subsurface interstitial F under the Mo/Si-terminated tetragonal MoSi2(110) surface, the most weakly bound atom of an adsorbed layer of 9.3 F atoms/nm² (5 per cell), with the others left on the surface, most stable site 2.15 to 4.3 Å deep
functional: rev-vdW-DF2
remark: this method missed its lab check on pure metals; metastable, as a structure with a displaced host atom lies lower; reference state: metastable, as a structure with a displaced host atom lies lower
energy relative to F on the surface: 4.55 eV

the aqueous equilibrium [Ge(C2H3O2)(OH)4]⁻ + C2H4O2 ⇌ [Ge(C2H3O2)2(OH)3]⁻ + H2O, ligand, in any protonation state: acetate
functional: DLPNO-CCSD(T)/CBS//B3LYP-D4 plus ωB97M-V/SMD solvation with no outer waters
remark: not checked against measurements, and ωB97M-V/SMD's mean absolute error on binding constants is 9.3 log units
log10 of the equilibrium constant at 25 °C: -0.4

the reaction RuO4* → RuO3* + O* on Ru/Si-terminated CsCl-type RuSi(110) precovered with 12.3 O per nm², 0.97 nm² cell
functional: rev-vdW-DF2
remark: the layer has a lower arrangement that the search missed; the barrier may be too high, as the path starts above the reactants' lowest state; the surface itself rearranges; the layer rearranges into a higher form than its reference, and a lower one may exist; the search may have missed a lower arrangement of the layer; may include a further rebuilding of the surface; an earlier saddle may be higher
Ru-O distance in the transition state (breaking bond): 2.83 Å
magnitude of the transition state's imaginary frequency (rigid slab): 101 cm-1
net Bader charge on the adsorbate in the transition state: -4.00 e
zero-point correction to the forward barrier: -0.02 eV

β-Si3N4(0001) slab capped with 6.0 OH/nm² and 6.0 NH/nm², etch step (*N)2(*NH)Si(OH) + HF(g) + NH3(g) → (*N)(*NH)SiF(OH) + *NH + NH3(g) (HF breaking the Si-N back bond (to *N), with NH3 as the proton's relay), 1.50 nm² cell
functional: HSE06-D3(BJ)//r2SCAN+rVV10 with a ωB97M-V cluster correction
remark: not checked against measurements; the surface is metastable, as it has a lower form
reaction energy (from the separated reactants to the separated products): -0.02 eV
reaction energy (from the separated reactants to the adsorbed products, before desorption): -0.33 eV